Calculated properties

Compound, Symmetry, Method, Formation energy [eV atom⁻¹], experiment
cubic HgNb6Pb, "Pm-3, #200", r2SCAN, 0.08, -
monoclinic LiLuMgN2, "P2/m, #10", r2SCAN, -1.23, -
trigonal HMgSbSr, "P3m1, #156", r2SCAN, -0.81, -
trigonal Te2Tl, "P-3m1, #164", PBEsol, 0.01, -
rhombohedral CaF6Si, "R-3, #148", r2SCAN+U, -3.79, CaF6Si (tetragonal): formation enthalpy = -2824 kJ/mol (298.15 K)
rhombohedral BiBr6Li3, "R3, #146", r2SCAN, -1.36, -
Mn2Ga2O7, Fd-3m, r2SCAN+U, -1.79, -
NaBaH3, R-3c, r2SCAN, -0.47, -
monoclinic FNO4Si3, "Cm, #8", r2SCAN, -2.72, -
rhombohedral H3LiMg, "R3c, #161", r2SCAN, -0.34, -
tetragonal CrHf2LiN4, "I-4m2, #119", r2SCAN, -1.45, -
orthorhombic As2Na2Sn, "Pna21, #33", r2SCAN+rVV10, -0.41, -